DFT results

cubic Li₄YLu₃Pt₄Ge₄ (P4̄3m, cubic) / vdW-DF2 (remark: doubtful: it includes the strain energy of another functional's geometry) / formation energy referenced to the F4̄3m phases of LiLuPtGe and LiYPtGe: -0.486 meV per atom